Computed values

r²SCAN gives Pd5Pt5Al2 (C2/m) an interband ε2 (3 eV) of 12 and an interband ε2 (5 eV) of 5.1.
r²SCAN gives Au6CaSr5 (Immm) an interband ε2 (3 eV) of 7.5 and an interband ε2 (5 eV) of 4.6.
r²SCAN gives Ti6N (P-31m) an interband ε2 (0.5 eV) of 53, an interband ε2 (0.75 eV) of 49, an interband ε2 (1 eV) of 37, an interband ε2 (1.25 eV) of 32, an interband ε2 (1.5 eV) of 29 and an interband ε2 (2 eV) of 25.
r²SCAN predicts that Pt8Ba2Ge (Amm2) has an interband ε2 (3 eV) of 13 and an interband ε2 (5 eV) of 5.9.
r²SCAN gives YMg8Ni4 (I4/mmm) an interband ε2 (0.5 eV) of 143, an interband ε2 (0.75 eV) of 59, an interband ε2 (1 eV) of 29, an interband ε2 (1.25 eV) of 20, an interband ε2 (1.5 eV) of 17 and an interband ε2 (2 eV) of 16.
r²SCAN gives Nb3Ti2B6 (Cmmm) an interband ε2 (3 eV) of 16 and an interband ε2 (5 eV) of 12.
r²SCAN predicts that NiScC (P42/mmc) has an interband ε2 (3 eV) of 10 and an interband ε2 (5 eV) of 6.2.
r²SCAN predicts that Al3Ga4MgLa2 (P-4m2) has an interband ε2 (0.5 eV) of 64, an interband ε2 (0.75 eV) of 53, an interband ε2 (1 eV) of 38, an interband ε2 (1.25 eV) of 30, an interband ε2 (1.5 eV) of 30 and an interband ε2 (2 eV) of 30.
r²SCAN gives Zn15Ag2Sr2 (R-3m) an interband ε2 (0.5 eV) of 105, an interband ε2 (0.75 eV) of 78, an interband ε2 (1 eV) of 55, an interband ε2 (1.25 eV) of 37, an interband ε2 (1.5 eV) of 29 and an interband ε2 (2 eV) of 22.
r²SCAN+rVV10 gives Bi4Ca12N3Se (Im-3m) an interband ε2 (3 eV) of 9.9 and an interband ε2 (5 eV) of 6.6.
r²SCAN predicts that Pd3RhGe2 (Pmc21) has an interband ε2 (3 eV) of 14 and an interband ε2 (5 eV) of 7.7.
r²SCAN gives MgHfGa (P63/mmc) an interband ε2 (3 eV) of 16 and an interband ε2 (5 eV) of 12.
r²SCAN gives Pt4Ni4W (I4/mmm) an interband ε2 (3 eV) of 17 and an interband ε2 (5 eV) of 6.1.
r²SCAN predicts that TaZrB2 (Amm2) has an interband ε2 (3 eV) of 14 and an interband ε2 (5 eV) of 13.
r²SCAN predicts that Ti5SbP2 (I4/mcm) has an interband ε2 (0.5 eV) of 56, an interband ε2 (0.75 eV) of 58, an interband ε2 (1 eV) of 45, an interband ε2 (1.25 eV) of 30, an interband ε2 (1.5 eV) of 25 and an interband ε2 (2 eV) of 18.
r²SCAN predicts that Ca3Zn2Ga4 (C2/m) has an interband ε2 (0.5 eV) of 37, an interband ε2 (0.75 eV) of 33, an interband ε2 (1 eV) of 24, an interband ε2 (1.25 eV) of 28, an interband ε2 (1.5 eV) of 26 and an interband ε2 (2 eV) of 19.